SiO2–B2O3 glass (87 mol% SiO2, 13 mol% B2O3); r2SCAN meta-GGA (remark: a learned potential made the glass); ε_s 3.70
Ge40As20P9Te31 glass (at.%); r2SCAN meta-GGA (remark: a learned potential made the glass); ε_s 27.3